Computed values

DFT (r2SCAN) run on FeSi₃ (iron silicide) in #10 finished: mass density = 4.38 g/cm3, energy relative to the most stable decomposition products = 85 meV atom⁻¹, atomisation energy per atom = 4.79 eV per atom, Fermi-level density of states = 0.11 per eV per atom